We ran PET-OMat-S+D3(BJ) (machine-learned potential) on a 2D form of In2Sb2TeSe5 and found that its mixing enthalpy ΔH_mix with respect to InSbTe3 and InSbSe3 in the same 2D structure is 17.32 meV per atom.